Calculations on Au on Al's site in wurtzite AlN (P63mc) (charge +2, spin 1, about C3v symmetry, nucleus: Al with 4 N at 1.87 to 1.96 Å, 3.11 Å from the atom with the most spin, mean of 3 alike) with HSE06 (remark: the isotropic part lacks core polarization) yield a principal ²⁷Al hyperfine coupling of smallest magnitude of 1.52 MHz, a ²⁷Al principal hyperfine constant Aii (middle in magnitude) of 1.97 MHz and a largest-magnitude principal component of A(²⁷Al) of 2.78 MHz.

Calculations on Y on Al's site next to interstitial O in α-Al2O3 (R-3c) (charge -1, spin 1/2, about C1 symmetry, nucleus: Al with 7 O at 1.85 to 2.13 Å, 2.0 Å from the atom with the most spin) with HSE06 (remark: this charge is never the stable one; the isotropic part lacks core polarization) yield a principal ²⁷Al hyperfine coupling of smallest magnitude of -26.8 MHz, a ²⁷Al principal hyperfine constant Aii (middle in magnitude) of -28.1 MHz and a largest-magnitude principal component of A(²⁷Al) of -29.9 MHz.